[ωB97M-V/C-PCM//B3LYP-D4] solution-phase reaction H2O + SiCl(SiH3)3 → HCl + Si(OH)(SiH3)3 (solvent: water), solutes in molecular (undissociated) form, 1 M in pure water, implicit solvation only (remark: checked against only a few measurements): Gibbs energy of reaction at 25 °C = 15.8 kJ/mol
[ωB97M-V/C-PCM//B3LYP-D4] aqueous reaction H4O6Si4 (SMILES O1[SiH]2O[SiH]3O[SiH]1O[SiH](O2)O3) + H3PO4 → H7O10PSi4 (SMILES O=P(O)(O)O[SiH]1O[SiH]2O[SiH](O)O[SiH](O2)O1), solutes in molecular (undissociated) form, 1 M in pure water, implicit solvation only (remark: checked against only a few measurements): Gibbs energy of reaction at 25 °C = -53.1 kJ/mol
[LC-ωPBE-D3(BJ)/SMD//B3LYP-D4] aqueous reaction H2O + Ga(OH)2(OGa(OH)2(H2O))(H2O) → Ga(OH)3(H2O) + Ga(OH)3(H2O), solutes in molecular (undissociated) form, 1 M in pure water, implicit solvation only (remark: checked against only a few measurements): Gibbs energy of reaction at 25 °C = 40.7 kJ/mol
[ωB97M-V/SMD//B3LYP-D4] the aqueous reaction HF + Si(SiH3)(OSiH3)3 → SiF(SiH3)(OSiH3)2 + SiH3(OH), undissociated molecules at 1 mol/L in pure water, no explicit solvent (remark: checked against only a few measurements; the continuum hydrates HF too weakly): Gibbs energy of reaction at 25 °C = -27.3 kJ/mol, electronic energy of reaction = -21.3 kJ/mol
[ωB97M-V/SMD//B3LYP-D4] the aqueous reaction H2O + Si(OSiH3)4 → SiH3(OH) + Si(OH)(OSiH3)3, undissociated molecules at 1 mol/L in pure water, no explicit solvent (remark: checked against only a few measurements): Gibbs energy of reaction at 25 °C = 7.6 kJ/mol, electronic energy of reaction = 19.2 kJ/mol
[LC-ωPBE-D3(BJ)/SMD//B3LYP-D4] reaction of Nb(O)(OH)2(ONb(O)(OH)2) with HCl in water to yield Nb(O)Cl(OH)2 and Nb(O)(OH)3, solutes in molecular (undissociated) form, 1 M in pure water, implicit solvation only (remark: checked against only a few measurements): Gibbs energy of reaction at 25 °C = -12.9 kJ/mol
[DLPNO-CCSD(T)/CBS//B3LYP-D4 plus ωB97M-V/SMD solvation] solution-phase reaction CH3C(O)OOH + Si(SiH3)3(OSiH3) → CH3COOH + Si(SiH3)2(OSiH3)2 (solvent: water), solutes in molecular (undissociated) form, 1 M in pure water, implicit solvation only (remark: checked against only a few measurements): Gibbs energy of reaction at 25 °C = -526.3 kJ/mol
[r2SCAN-D4/SMD//B3LYP-D4] the aqueous reaction CH3C(O)OOH + SiHF2(GeH3) → CH3COOH + SiF2(OH)(GeH3), undissociated molecules at 1 mol/L in pure water, no explicit solvent (remark: checked against only a few measurements): Gibbs energy of reaction at 25 °C = -443.1 kJ/mol
[DLPNO-CCSD(T)/CBS//B3LYP-D4 plus ωB97M-V/SMD solvation] the aqueous reaction H2O + Si(OH)3(NHSiH3) → SiH3(NH2) + Si(OH)4, undissociated molecules at 1 mol/L in pure water, no explicit solvent (remark: checked against only a few measurements): Gibbs energy of reaction at 25 °C = -36.3 kJ/mol
[r2SCAN-D4/SMD//B3LYP-D4] the aqueous reaction NH2OH + SiF2(OH)(OSiH3) → SiF2(OH)(ONH2) + SiH3(OH), undissociated molecules at 1 mol/L in pure water, no explicit solvent (remark: checked against only a few measurements): Gibbs energy of reaction at 25 °C = 18.4 kJ/mol
[r2SCAN-D4/SMD//B3LYP-D4] exchange reaction Si(OH)3(OB(OH)2) + H3PO4 → P(O)(OH)2(OB(OH)2) + Si(OH)4 in aqueous medium, solutes in molecular (undissociated) form, 1 M in pure water, implicit solvation only (remark: checked against only a few measurements): Gibbs energy of reaction at 25 °C = 7.4 kJ/mol
[PBE0-D3(BJ)/SMD//B3LYP-D4] solution-phase reaction CH3C(O)OOH + SiH3(GeH3) → CH3COOH + SiH3(OGeH3) (solvent: water), solutes in molecular (undissociated) form, 1 M in pure water, implicit solvation only (remark: checked against only a few measurements): Gibbs energy of reaction at 25 °C = -406.8 kJ/mol
[LC-ωPBE-D3(BJ)/SMD//B3LYP-D4] exchange reaction Ge(OH)3(OGe(OH)3) + H2SO4 → S(O)2(OH)(OGe(OH)3) + Ge(OH)4 in aqueous medium, solutes in molecular (undissociated) form, 1 M in pure water, implicit solvation only (remark: checked against only a few measurements): Gibbs energy of reaction at 25 °C = -1.6 kJ/mol
[DLPNO-CCSD(T)/CBS//B3LYP-D4 plus ωB97M-V/SMD solvation] solution-phase reaction H2O + GeH(GeH3)(SiH3)2 → GeH4 + GeH(OH)(SiH3)2 (solvent: water), solutes in molecular (undissociated) form, 1 M in pure water, implicit solvation only (remark: checked against only a few measurements): Gibbs energy of reaction at 25 °C = 28.4 kJ/mol
[DLPNO-CCSD(T)/CBS//B3LYP-D4 plus ωB97M-V/SMD solvation] the aqueous reaction Si(OH)3(NH2) + H3PO4 → NH3 + Si(OH)3(OP(O)(OH)2), undissociated molecules at 1 mol/L in pure water, no explicit solvent (remark: checked against only a few measurements): Gibbs energy of reaction at 25 °C = -39.1 kJ/mol
[LC-ωPBE-D3(BJ)/SMD//B3LYP-D4] reaction of Ta(O)(OH)2(OTa(O)(OH)2) with NH2OH in water to yield Ta(O)(OH)2(ONH2) and Ta(O)(OH)3, solutes in molecular (undissociated) form, 1 M in pure water, implicit solvation only (remark: checked against only a few measurements): Gibbs energy of reaction at 25 °C = -12.3 kJ/mol
[DLPNO-CCSD(T)/CBS//B3LYP-D4 plus ωB97M-V/SMD solvation] solution-phase reaction H2O2 + Si(OH)2(GeH3)2 → Si(OH)2(OOH)(GeH3) + GeH4 (solvent: water), solutes in molecular (undissociated) form, 1 M in pure water, implicit solvation only (remark: checked against only a few measurements): Gibbs energy of reaction at 25 °C = -83.8 kJ/mol
[LC-ωPBE-D3(BJ)/SMD//B3LYP-D4] solution-phase reaction CH3C(O)OOH + GeH2(OH)(SiH3) → CH3COOH + GeH(OH)2(SiH3) (solvent: water), solutes in molecular (undissociated) form, 1 M in pure water, implicit solvation only (remark: checked against only a few measurements): Gibbs energy of reaction at 25 °C = -380.1 kJ/mol
[ωB97M-V/C-PCM//B3LYP-D4] the aqueous reaction Si(OH)2(NH2)(N(SiH3)2) + H3PO4 → Si(OH)2(NH2)(OP(O)(OH)2) + SiH3(NHSiH3), undissociated molecules at 1 mol/L in pure water, no explicit solvent (remark: checked against only a few measurements): Gibbs energy of reaction at 25 °C = -38.2 kJ/mol
[ωB97M-V/SMD//B3LYP-D4] reaction of Si(OH)(NH2)2(N(SiH3)2) with HF in water to yield SiF(OH)(NH2)2 and SiH3(NHSiH3), solutes in molecular (undissociated) form, 1 M in pure water, implicit solvation only (remark: checked against only a few measurements; the continuum hydrates HF too weakly): Gibbs energy of reaction at 25 °C = -82.5 kJ/mol, electronic energy of reaction = -68.6 kJ/mol
[PBE0-D3(BJ)/SMD//B3LYP-D4] solution-phase reaction HF + SiBr(SiH3)3 → HBr + SiF(SiH3)3 (solvent: water), solutes in molecular (undissociated) form, 1 M in pure water, implicit solvation only (remark: checked against only a few measurements; the continuum hydrates HF too weakly): Gibbs energy of reaction at 25 °C = 5.1 kJ/mol
[DLPNO-CCSD(T)/CBS//B3LYP-D4 plus ωB97M-V/SMD solvation] the aqueous reaction Si(NH2)(NHSiH3)3 + H2O → SiH3(NH2) + Si(OH)(NH2)(NHSiH3)2, undissociated molecules at 1 mol/L in pure water, no explicit solvent (remark: checked against only a few measurements): Gibbs energy of reaction at 25 °C = -39.2 kJ/mol
[PBE0-D3(BJ)/SMD//B3LYP-D4] solution-phase reaction HCl + Si(OH)3(OSiH3) → SiH3(OH) + SiCl(OH)3 (solvent: water), solutes in molecular (undissociated) form, 1 M in pure water, implicit solvation only (remark: checked against only a few measurements): Gibbs energy of reaction at 25 °C = 9.7 kJ/mol
[ωB97M-V/C-PCM//B3LYP-D4] solution-phase reaction H2O2 + GeF3(SiH3) → H2O + GeF3(OSiH3) (solvent: water), solutes in molecular (undissociated) form, 1 M in pure water, implicit solvation only (remark: checked against only a few measurements): Gibbs energy of reaction at 25 °C = -401.5 kJ/mol